According to r2SCAN+rVV10, S(Br) in monoclinic WOBr2I2 (C2/m) (on 1 of 10 sublattice sites) has a lattice parameter a of 13.26 Å, a lattice constant b of 3.752 Å, a cell length c of 9.142 Å, a ⟨dNN⟩ at the dopant site of 2.135 Å and a ΔV_atom/V_atom of 0.079 %.
At the WC level, V(Hf)^× in cubic intermetallic HfFe4Al (F-43m) (24-atom simulation cell) shows an average DOS within approximately ±0.4 eV of the Fermi level of 0.893 states/eV per atom, a spin polarization near EF of 0.06 %, a net μ_spin per cell of 24.01 Bohr magnetons and a highest spin moment of any atom of 1.614 Bohr magnetons.